Simulation summary

At the GW (G0W0 from r2SCAN) level, VTaCaO6 (space group Cm, No. 8) shows a calculated band gap of 4.4 eV.
At the HISS+SOC level, CuHg2GaTe2SeS (space group P1) shows a mean electron mass of 0.09 m_e.
At the GGA-PBEsol level, InCaSiH (space group P3m1, No. 156) (remark: doubtful: the gap is so narrow that the bands may be inverted) shows a mean electron mass of 0.24 m_e.
According to GGA-PBEsol, AlLaPt (space group P4/nmm) has an energy of formation of -1.0 eV/atom.